Simulation summary

According to r2SCAN, Zr3GaP in Cmcm has a volume of 20.2 Å³ per atom. At the r2SCAN+rVV10 level, monoclinic CaSnS3 (calcium tin sulfide) in P21/c shows a volume of 25.9 Å³ per atom. At the r2SCAN level, cubic intermetallic La12Ni6In in Im-3 shows a volume of 28.1 Å³ per atom. According to r2SCAN+U, triclinic Co5(P2O7)4 in P-1 has a volume of 13.3 Å³ per atom. At the r2SCAN level, rhombohedral intermetallic BaAu9Bi2 in R-3m shows a volume of 21.9 Å³ per atom. At the r2SCAN level, YIr2Ga2 in P4/nmm shows a volume of 17.9 Å³ per atom. At the r2SCAN+rVV10 level, SrAuSbSe3 in P21/m shows a volume of 25.4 Å³ per atom. At the r2SCAN level, orthorhombic BaNi2N4 (barium nickel nitride) in Cmmm shows a volume of 14.9 Å³ per atom. According to r2SCAN, orthorhombic intermetallic Ba8RhPd2Pt in Cmmm has a volume of 43.6 Å³ per atom. At the r2SCAN level, hexagonal TiRhGe (titanium rhodium germanide) in P-62m shows a volume of 15.1 Å³ per atom. At the r2SCAN level, rhombohedral intermetallic BaPd3 in R-3m shows a volume of 20.4 Å³ per atom. According to r2SCAN, monoclinic intermetallic LaNiSn in C2/m has a volume of 23.4 Å³ per atom. According to r2SCAN+rVV10, triclinic C13H8N4O in P-1 has a volume of 9.9 Å³ per atom. According to r2SCAN, Sr2Au9Al3 in C2/c has a volume of 19.6 Å³ per atom. At the r2SCAN+rVV10 level, orthorhombic TbSeBr in Pmmn shows a volume of 30.8 Å³ per atom. According to r2SCAN, tulameenite (FePt2Cu) has a volume of 13.7 Å³ per atom.